DFT results

Task: estimate the PBEsol ΔSCF on r2SCAN+rVV10 geometries result for a surface Mg atom (bonded to 5 O, and to O of the adsorbate; 1.1 Å below the adsorbate-free surface's top heavy atom; one of 3 alike) beside the adsorbed product of the step OH* + MeSO3H → O3SMe* + H2O on hydroxylated MgO(111), with 13.1 bridging OH per nm² (coverage 1.09 per nm²) (remark: its lab check passed, but had no case like this; the product may have lower forms).
Answer: core-level Mg 2p3/2 binding-energy shift (relative to the substrate's own line) 0.28 eV